Computed values

When ZrTiS6 (P21/m) is calculated with r²SCAN+rVV10, the formation energy is -1.28 eV per atom.